Calculated properties

AlH2(EtCp) adsorbed on Al-terminated NiAl(100) was studied in rev-vdW-DF2 (remark: an adsorbate's ring lies on the surface, and has nearly left its metal), where its Al-H bond length within the adsorbate equals 1.75 Å.